First-principles data

When the reaction SiH3SiH2* → SiH3* + SiH2* on Si/Ti-terminated C54-TiSi2(131) (axes a < b < c) is calculated with harmonic transition-state theory on optB88-vdW//rev-vdW-DF2 (remark: the same calculation in rev-vdW-DF2 missed its lab check on barriers; an adsorbate has partly split), the base-10 logarithm of the forward reaction rate constant in s⁻¹ at 200 °C is 12.0, the base-10 logarithm of the forward reaction rate constant in s⁻¹ at 300 °C is 12.1 and the base-10 logarithm of the forward reaction rate constant in s⁻¹ at 400 °C is 12.2. When the reaction SiCl3* + H* → SiCl2* + HCl(g) (elimination from an adsorbed fragment; the group's Cl leaves with the other site's H, and its Si atom bonds to that site) at two bonded surface atoms (Ge-SiCl3 and Ge-H) on otherwise passivated Si(110):H surface (simulation cell of area 1.25 nm²) is calculated with transition-state theory on r2SCAN+rVV10 (remark: not checked against measurements; the saddle may be that of another motion), the log₁₀(k/s⁻¹) for barrier crossing at 400 °C is -5.4, the log₁₀(k/s⁻¹) for barrier crossing at 600 °C is -0.8, the log₁₀(k/s⁻¹) for barrier crossing at 800 °C is 2.0 and the log₁₀(k/s⁻¹) for barrier crossing at 1000 °C is 4.0.